DFT results

formula  case  method  remark  result
amorphous In-Zn oxide (In:Zn = 2:1)  In atom (neighbours O at 2.10, 2.13, 2.16, 2.16, 2.22 and 2.54 Å; nearest metal In at 3.13 Å; 2.95 Å from the defect) at interstitial H (charge +1; as a hydroxyl; nearest metals In at 2.6 Å, Zn at 2.6 Å, In at 2.7 Å, In at 2.7 Å and In at 3.0 Å)  r2SCAN ΔSCF  not checked against measurements; a learned potential made the glass; includes a lasting rearrangement of the glass; without the cell's charged background, about 0.2 eV higher per unit of positive charge  EB(In 3d) − ⟨EB(In 3d, defect-free film)⟩ -0.04 eV
a-In-Ga-O (cation ratio In:Ga = 2:1)  In atom (neighbours O at 2.09, 2.12, 2.13, 2.18 and 2.21 Å; nearest metal Ga at 3.02 Å), non-defective cell, melt-quench realization 7  LAK ΔSCF on r2SCAN geometries  not checked against measurements; a learned potential made the glass  EB(In 3d) − ⟨EB(In 3d, defect-free film)⟩ 0.14 eV
a-SiO2/a-InGaZnO4 stack (model 2)  In atom (bonded to 5 O at 2.03 to 2.20 Å; 4.3 Å from the defect's centre; 1.4 Å into the amorphous InGaZnO4 from the interface) at an O vacancy with added H (charge +3; 0.3 Å into the amorphous InGaZnO4 from the interface) in a stack  PBEsol ΔSCF on HSE06 geometries  atoms' shifts narrowly missed their lab check; one small model of the interface; includes a wider rearrangement of the stack; atoms move off their sites; the passivant doesn't stay bonded at the defect; a final state kept from drawing electrons into an empty level  In 3d XPS peak shift toward higher binding energy from the average position inside the amorphous InGaZnO4 before the defect is introduced 1.00 eV; In 3d initial-state shift with respect to the average binding energy in the interior of the amorphous InGaZnO4 without the defect 0.88 eV; In 3d CLS, screening part (ref. mean line inside defect-free a-InGaZnO4) 0.12 eV